DFT-r2SCAN run on Tl2Li2NaBr5 (#8) (remark: doubtful: the cell and its end members may not have kept one structure) finished: ΔH_mix relative to Na3Tl2Br5 (C2/m) and Li3Tl2Br5 (C2/m) = 14.98 meV per atom